Simulation summary

1. TlFe(CO3)(SeO3) in P31c: r2SCAN+U+rVV10 density ρ 5.40 g/cm^3, energy above the convex hull of competing phases 22 meV/atom
2. Li5B6C6 in P-31m: r²SCAN density ρ 2.08 g/cm^3, energy above the convex hull of competing phases 57 meV/atom, E_coh 5.67 eV atom⁻¹, N(E_F) 0.21 per eV per atom
3. PoTe2 in P-3m1: r2SCAN+D4 density ρ 7.17 g/cm^3, energy above the convex hull of competing phases -11 meV/atom
4. Ti2Al5Ge in Cmmm: r²SCAN density ρ 4.05 g/cm^3, energy above the convex hull of competing phases 6 meV/atom, E_coh 4.32 eV atom⁻¹, N(E_F) 0.27 per eV per atom